Simulation summary

According to PBE, AlNi<sub>2</sub>Hf<sub>2</sub> (P4/mbm, #127) ((001)-plane biaxial strain: +1.6%) has a volume of 16.3 Å³ per atom.